DFT results

germanium, Ni_i, at the measured lattice, charge 0, atom: Ge with 1 Ni at 2.40 Å and 4 Ge at 2.44 to 2.51 Å, 2.4 Å from the defect by HSE06 ΔSCF on r2SCAN geometries (remark: such values missed their lab check; one k-point can split like atoms by about 0.3 eV) -> Ge 2p core-electron binding energy shift (ΔCEBE) relative to the pristine lattice -0.08 eV
SiO2 on strained Si0.75Ge0.25(001) lattice-matched in plane to Si, Ge atom (bonded to 4 Si at 2.41 to 2.70 Å; 2.1 Å from the defect's centre; 6.6 Å into the Si0.75Ge0.25 from the interface) at a Ge vacancy (charge -2; 7.7 Å into the Si0.75Ge0.25 from the interface) in a stack by r2SCAN ΔSCF on HSE06 geometries (remark: atoms' shifts narrowly missed their lab check; one small model of the interface; the alloy is an ordered stand-in) -> ΔE_B(Ge 2p) relative to the same atom in the defect-free system -1.05 eV
α-quartz germanium oxide, nearest-neighbor N_O–N_O pair, charge 0, atom: Ge with 3 O at 1.75 to 1.77 Å and 1 N at 1.85 Å, 1.9 Å from the defect by r2SCAN ΔSCF (remark: such values missed their lab check) -> Ge 2p core-electron binding energy shift (ΔCEBE) relative to the pristine lattice -0.01 eV, initial-state term of ΔE_B(Ge 2p) (defective minus perfect crystal) 0.19 eV, final-state term of the Ge 2p CLS (referenced to the defect-free bulk) -0.20 eV
SiO2/Si0.25Ge0.75(001) with the substrate at its relaxed lattice constant, Ge atom (bonded to 2 Si at 2.45 to 2.46 Å and 1 Ge at 2.54 Å; 0.0 Å from the defect's centre; 0.7 Å into the Si0.25Ge0.75 from the interface) at a Ge dangling bond (backed by two Si and one Ge) (charge -1; 0.7 Å into the Si0.25Ge0.75 from the interface) in a stack by PBEsol ΔSCF on HSE06 geometries (remark: atoms' shifts narrowly missed their lab check; one small model of the interface; the alloy is an ordered stand-in) -> ΔE_B(Ge 2p) relative to the same atom in the defect-free system -1.22 eV, Ge 2p initial-state shift referenced to the same atom without the defect -1.11 eV, final-state contribution to the Ge 2p core-level shift relative to the same atom without the defect -0.11 eV
beta-Ga2O3 in C2/m, Ca on Ga's site next to Ge on Ga's site, charge 0, on the Ga site with 6 O at 1.94 to 2.07 Å and the Ga site with 4 O at 1.84 to 1.87 Å, atom: Ge with 4 O at 1.73 to 1.78 Å, part of the defect by HSE06 ΔSCF on r2SCAN geometries (remark: such values missed their lab check) -> Ge 2p binding energy minus that of germanium substituting for gallium in charge state +1 -0.43 eV
cubic yttrium(III) oxide in Ia-3, No. 206, nearest-neighbor F_O–Ge_Y pair, charge 0, on the Y site with 6 O at 2.28 Å, atom: Ge with 3 O at 1.95 to 2.04 Å, part of the defect by PBEsol ΔSCF on r2SCAN geometries (remark: such values missed their lab check) -> Ge 2p binding energy minus that of germanium substituting for yttrium in charge state +1 -1.34 eV
zincblende Si0.5Ge0.5 in F-43m, No. 216, Pt_Si, an ordered alloy, charge -2, atom: Ge with 3 Si at 2.35 to 2.40 Å and 1 Pt at 2.38 Å, 2.4 Å from the defect by r2SCAN ΔSCF (remark: such values missed their lab check; metastable, as the same atoms form a lower defect; the ground state's spin is unsure; one k-point can split like atoms by about 0.3 eV) -> Ge 2p core-electron binding energy shift (ΔCEBE) relative to the pristine lattice -1.15 eV, initial-state term of ΔE_B(Ge 2p) (defective minus perfect crystal) -1.08 eV, final-state term of the Ge 2p CLS (referenced to the defect-free bulk) -0.07 eV
commensurately grown Si0.5Ge0.5 on the (001) surface of silicon, Ge atom (bonded to 1 H at 1.67 Å, 1 Si at 2.37 Å and 2 Ge at 2.41 Å; bonded to the added H; 0.9 Å into the Si0.5Ge0.5 from the interface) at interstitial H (charge +1; at the interface) in a stack by HSE06 ΔSCF (remark: atoms' shifts narrowly missed their lab check; one small model of the interface) -> ΔE_B(Ge 2p) relative to the same atom in the defect-free system 0.99 eV